DFT results

At the r²SCAN level, RbCu3S2 [C2/m] shows a m*_DOS (electrons) of 0.29 m0, an electron effective density of states (Nc) at 300 K of 3.9e+18 cm^-3, a gap to the next-higher conduction band of 0.64 eV, a valence-band hole effective mass of 0.85 m0, a m*_DOS,h of 2.8 m0 and a Nv at 300 K of 1.2e+20 cm^-3.
According to r²SCAN, Zr4MnN2 [Cmcm] has a Zr 4d PDOS at EF (states/eV/Zr atom) of 0.49, a Mn 3d PDOS at EF (states/eV/Mn atom) of 0.66 and a N 2p PDOS at EF (states/eV/N atom) of 0.056.
According to r²SCAN, Rb2Pb2Ge2O7 [P-3m1] has a number of electrons in occupied 4p states per Rb atom of 6.0, a normalized first moment of the occupied Rb 4p projected density of states about the VBM of -8.68 eV, a number of electrons in occupied 6s states per Pb atom of 1.6, a normalized first moment of the occupied Pb 6s projected density of states about the VBM of -5.20 eV, a number of electrons in occupied 6p states per Pb atom of 1.2 and a normalized first moment of the occupied Pb 6p projected density of states about the VBM of -2.04 eV.
At the r²SCAN level, Sn4Cu4Nd3 [Immm] shows an average interband ε₂ between 800 and 2500 nm of 22.
At the r²SCAN level, Al3CuHf3Ge2 [P-62m] shows a number of electrons in occupied 4s states per Ge atom of 1.2, an occupied Ge 4s band center relative to the Fermi level of -10.08 eV, a number of electrons in occupied 4p states per Ge atom of 3.0 and an occupied Ge 4p band center relative to the Fermi level of -4.15 eV.
At the r2SCAN+rVV10 level, C2H10MgN8O4 [P21/c] shows a c-axis hole effective mass of 2.4 m0 and an effective mass of holes normal to the (100) plane of 39 m0.
According to r²SCAN, Ti2GaSr3O9 [P-3m1] has an absorptive part of the interband relative permittivity at 0.5 eV of 3.7, an absorptive part of the interband relative permittivity at 0.75 eV of 0.98, an absorptive part of the interband relative permittivity at 1 eV of 0.39, an absorptive part of the interband relative permittivity at 1.25 eV of 0.11, an absorptive part of the interband relative permittivity at 1.5 eV of 0.05 and an absorptive part of the interband relative permittivity at 2 eV of 0.16.
According to r²SCAN, ReAcLi2N4 [Pmn21] has a m*_DOS (electrons) of 5.7 m0, an electron effective density of states (Nc) at 300 K of 3.4e+20 cm^-3, a gap to the next-higher conduction band of 0.00 eV, a valence-band hole effective mass of 1.4 m0, a m*_DOS,h of 2.0 m0 and a Nv at 300 K of 7.2e+19 cm^-3.
According to r2SCAN+rVV10, CoTeCl [C2/m] has an electron effective mass along [010] of 0.56 m0, an electron effective mass perpendicular to the ab plane of 0.78 m0 and an electron effective mass along [100] of 2.0 m0.
According to r2SCAN+U, K2Fe(SO4)2·6H2O [P21/c] has a Vzz(S) of -0.78 ×10²¹ V/m², an EFG asymmetry (S) of 0.28, an absolute value of the nuclear quadrupole coupling constant of sulfur of 1.32 MHz and a highest S NQR frequency of 0.667 MHz.
According to r²SCAN, PuCaO2Br [P21/m] has an electron effective mass along [010] of 1.9 m0.
According to r2SCAN+rVV10, NpYCl6 [C2] has an effective mass of electrons in the layer plane of 19 m0, a m*_DOS (electrons) of 9.1 m0, an electron effective density of states (Nc) at 300 K of 6.9e+20 cm^-3, an energy separation to the next conduction band of the same spin of 0.04 eV, an opposite-spin CB edge relative to the overall CB minimum of 0.66 eV and a m*_DOS,h of 12 m0.